## Pt in place of one Ru atom 0.8 Å below the stepped Ru(10-15) surface
rev-vdW-DF2 results
perpendicular height of platinum measured from the outermost atoms of the clean surface: -0.63 Å
displacement Δr of Pt from its nominal lattice site: 0.14 Å
d_min(Pt–Ru): 2.66 Å
Pt Bader charge: -0.49 e
maximum host-atom displacement: 0.04 Å

## IrAl(110) slab with one Pt atom substituted at the Ir site 0.3 Å below its Al/Ir-terminated surface
rev-vdW-DF2 results
perpendicular height of platinum measured from the outermost atoms of the clean surface: -0.20 Å
displacement Δr of Pt from its nominal lattice site: 0.05 Å
d_min(Pt–Al): 2.54 Å
d_min(Pt–Ir): 2.98 Å
Pt Bader charge: -1.88 e
maximum host-atom displacement: 0.03 Å

## Pt_Mo defect at a depth of 0.1 Å in Mo/Si-terminated tetragonal MoSi2(110)
rev-vdW-DF2 results
perpendicular height of platinum measured from the outermost atoms of the clean surface: -0.29 Å
displacement Δr of Pt from its nominal lattice site: 0.19 Å
d_min(Pt–Si): 2.46 Å
Pt Bader charge: -1.36 e
maximum host-atom displacement: 0.11 Å